{"formula": "gaseous Pt(OH)(dmap)⁻", "case": "doublet, anion of: (1-dimethylamino-2-propoxo)(hydroxo)platinum", "xc": "ωB97X-D3(BJ)", "Hirshfeld charge q(Pt) [e]": -0.02, "Hirshfeld (stockholder) charge of coordinated OH [e]": -0.45, "Hirshfeld charge on the 1-dimethylamino-2-propoxo ligand [e]": -0.53, "Hirshfeld atomic spin population of platinum": 0.84, "sum of Hirshfeld spin populations on O and H of the hydroxo ligand": 0.02, "Hirshfeld spin population on the 1-dimethylamino-2-propoxo ligand": 0.14}